AlN [F-43m] was studied in DFT-r2SCAN, where its incompressibility equals 211 GPa. Experimentally, AlN (wurtzite, P63mc) has a bulk modulus of 220 GPa.